{"formula": "rutile SnO₂", "case": "Ta–Al defect pair (Ta_Sn–Al_Sn), charge +1, spin 1/2, about Cs symmetry, nucleus: Sn with 6 O at 2.05 to 2.10 Å, 4.64 Å from the atom with the most spin, mean of 2 alike", "xc": "HSE06", "remark": "the isotropic part lacks core polarization", "principal ¹¹⁹Sn hyperfine value (smallest in size) [MHz]": 25.8, "principal ¹¹⁹Sn hyperfine value (middle in size) [MHz]": 30.3, "principal ¹¹⁹Sn hyperfine value (largest in size) [MHz]": 30.5}